Simulation summary

Calculations on the Ru-Pt-Al compound RuPtAl2 (P4/mmm) with N12 yield a near-Fermi-level density of states (DOS, window half-width ≈ 0.2 eV) of 0.192 states/eV per atom and an average Fermi velocity of 6.949 10⁵ m/s.

Experimentally, unstrained MnCo2Ge (L21, Fm-3m) has an ordered moment of 3.6 μB (for Mn). Calculations on MnCo2Ge (Fm-3m) (+1.6% uniaxial strain along [111], other dimensions held) with r²SCAN yield a near-Fermi-level density of states (DOS, window half-width ≈ 0.2 eV) of 0.335 states/eV per atom, an average Fermi velocity of 5.258 10⁵ m/s, a spin polarisation near the Fermi level of 73.31 %, a maximum local spin moment of 3.272 μ_B, an elastic strain energy of 3.522 meV/atom and a longitudinal stress in uniaxial tension (+) or compression (−) of 5.926 GPa.